Computed values

Crystal & Space group & Theory & Energy of mixing ΔE$_{mix}$ (reference states: ScTiAg$_4$ and ScZrAg$_4$, both in space group P4/mmm) [meV per atom] & Voigt-Reuss-Hill Poisson ratio ν$_{VRH}$ & Speed of sound (longitudinal, polycrystalline) [km s⁻¹] & Transverse acoustic velocity v$_T$ in polycrystalline form [km s⁻¹] & θ$_D$ from elastic constants [K] \\
\hline
Sc$_2$ZrTiAg$_8$ & I4/mmm & PBEsol & 0.110 & 0.374 & 4.332 & 1.942 & 250.3 \\